{"formula": "wolframite-type scandium tantalate", "case": "Al-for-Sc substitution (AlSc), 1/4 substitution", "xc": "GGA-PBEsol", "substitution energy [eV]": 1.98}